Computed values

SrHgOSe [P63mc] was studied in r²SCAN, where its Sr-site V$_{zz}$ equals 11.0 ×10²¹ V/m², its EFG asymmetry parameter η at the Sr site equals 0.00, its unsigned quadrupole coupling constant (QCC) of Sr equals 81.4 MHz, its position of the highest-frequency peak in the strontium NQR spectrum equals 13.6 MHz, its O-site V$_{zz}$ equals 10.2 ×10²¹ V/m² and its EFG asymmetry parameter η at the O site equals 0.00.

Within r²SCAN, RhPtZn6 [Fmmm] is found to have a Rh-site V$_{zz}$ of -4.64 ×10²¹ V/m² and an EFG asymmetry parameter η at the Rh site of 0.86.

C$_{14}$H$_{10}$IN [Cc] was studied in r2SCAN+rVV10, where its N-site V$_{zz}$ equals -7.97 ×10²¹ V/m², its EFG asymmetry parameter η at the N site equals 0.08, its unsigned quadrupole coupling constant (QCC) of N equals 3.94 MHz, its position of the highest-frequency peak in the nitrogen NQR spectrum equals 3.03 MHz, its I-site V$_{zz}$ equals 118 ×10²¹ V/m² and its EFG asymmetry parameter η at the I site equals 0.07.

Within r²SCAN, Ca2 Rh1 Sn2 [C2/m] is found to have a Rh-site V$_{zz}$ of 4.26 ×10²¹ V/m² and an EFG asymmetry parameter η at the Rh site of 0.71.

Hf4SiN3 [P63/mmc] was studied in r²SCAN, where its Si-site V$_{zz}$ equals -6.54 ×10²¹ V/m² and its EFG asymmetry parameter η at the Si site equals 0.00.

Bi1 Mg1 O12 P3 Ti1 [R3c] was studied in r²SCAN, where its P-site V$_{zz}$ equals 3.22 ×10²¹ V/m² and its EFG asymmetry parameter η at the P site equals 0.70.

Within r2SCAN+rVV10, C$_{6}$H$_{6}$Br$_{2}$ [P3$_{2}$21] is found to have a Br-site V$_{zz}$ of 99.5 ×10²¹ V/m², an EFG asymmetry parameter η at the Br site of 0.01, an unsigned quadrupole coupling constant (QCC) of Br of 742 MHz and a position of the highest-frequency peak in the bromine NQR spectrum of 371 MHz.

Within r2SCAN+rVV10, SrAgScTe3 [Pnma] is found to have a Sc-site V$_{zz}$ of -1.20 ×10²¹ V/m², an EFG asymmetry parameter η at the Sc site of 0.27, an unsigned quadrupole coupling constant (QCC) of Sc of 6.39 MHz and a position of the highest-frequency peak in the scandium NQR spectrum of 1.36 MHz.